Computed values

* Gd₃Si₅ on top of AlAs(001): DFT-r2SCAN interface energy per unit area -0.13 J m-2
* Ni₂Ga₃ on top of GaAs(110): DFT-r2SCAN interface energy per unit area 1.17 J m-2
* Cd on top of 6H-SiC(0001̄): DFT-r2SCAN interface energy per unit area 1.66 J m-2
* WSi₂ on top of Si(100), with Ge segregation: DFT-r2SCAN interface energy per unit area 1.70 J m-2
* Ir2Si on Si(001), with segregated Pt: DFT-r2SCAN interface energy per unit area -0.15 J m-2
* YSb on top of AlN(0001̄): DFT-r2SCAN interface energy per unit area 1.66 J m-2
* Ta on α-Ga2O3(0001): DFT-r2SCAN interface energy per unit area -1.63 J m-2
* ZrNi₂Si₂ on top of ZnO(0001̄): DFT-r2SCAN interface energy per unit area -1.55 J m-2
* GdSi on Si(001), with segregated Ir: DFT-r2SCAN interface energy per unit area 0.53 J m-2
* Hf2Si on Si(110), with segregated Sc: DFT-r2SCAN interface energy per unit area 0.55 J m-2
* CoSi₂ on top of Si(100), with Au segregation: DFT-r2SCAN interface energy per unit area 1.24 J m-2
* Sm on CdS(000-1): DFT-r2SCAN interface energy per unit area -3.73 J m-2
* WNi₄ on top of diamond(111): DFT-r2SCAN interface energy per unit area 3.31 J m-2
* NiAs on top of AlGaAs₂(001): DFT-r2SCAN interface energy per unit area 1.00 J m-2
* LaS on AlN(0001): DFT-r2SCAN interface energy per unit area 1.71 J m-2
* TaSi₂ on top of Si(100), with Hf segregation: DFT-r2SCAN interface energy per unit area 1.24 J m-2
* Ag₃Sb on top of β-Ga₂O₃(100): DFT-r2SCAN interface energy per unit area 0.93 J m-2
* CoSi on top of Si(100), with Pt segregation: DFT-r2SCAN interface energy per unit area 1.16 J m-2
* ZrAg on 4H-SiC(000-1): DFT-r2SCAN interface energy per unit area 1.65 J m-2
* La₄Rh₃ on top of O-terminated diamond(100): DFT-r2SCAN interface energy per unit area -4.37 J m-2
* Ba on top of InGaAs₂(001): DFT-r2SCAN interface energy per unit area -2.10 J m-2
* PtZn on top of AlGaN₂(101̄0): DFT-r2SCAN interface energy per unit area 1.98 J m-2
* Nb₃Ge on top of Ge(110): DFT-r2SCAN interface energy per unit area 0.67 J m-2
* TiGe₂ on top of AlGaSb₂(001): DFT-r2SCAN interface energy per unit area 1.08 J m-2
* HfPt3 on 6H-SiC(0001): DFT-r2SCAN interface energy per unit area 1.58 J m-2
* ZrCu₅ on top of InGaAs₂(001): DFT-r2SCAN interface energy per unit area 0.29 J m-2
* CoAl on top of GaP(100): DFT-r2SCAN interface energy per unit area 1.24 J m-2
* ZrCr₂ on top of β-Ga₂O₃(2̄01): DFT-r2SCAN interface energy per unit area -3.19 J m-2
* HfSi on top of Si(110), with Er segregation: DFT-r2SCAN interface energy per unit area 0.63 J m-2
* ZrW₂ on top of ZnO(0001): DFT-r2SCAN interface energy per unit area -4.06 J m-2
* TiGe₂ on top of O-terminated diamond(111): DFT-r2SCAN interface energy per unit area -2.74 J m-2
* HfGa₃ on top of GaN(101̄0): DFT-r2SCAN interface energy per unit area 1.04 J m-2